The band of the Hf-Cl stretch of Cl bonded to Hf (one mode per cell) at the reacting site after the step Zr-O-H* + HfCl4 → Zr-O-HfCl3* + HCl (earlier: ZrCl4 binds at O-H and loses Cl as HCl, then H2O replaces the grafted group's Cl with OH, releasing HCl (three times)) on α-cristobalite SiO2(101) with 4.9 single silanols per nm² (1.6 nm² cell) was studied in GGA-PBEsol (remark: the product may have lower forms), where its average length of the bonds undergoing the stretching vibration equals 2.387 Å.